Computed values

Calculations on Cs2K3NaI6 (Cm, No. 8) with hybrid DFT (HSE06) (remark: doubtful: it includes the strain energy of another functional's geometry) yield a CsK2I3–CsNa2I3 mixing energy (P-3m1 endmembers as reference) of 5.431 meV atom⁻¹.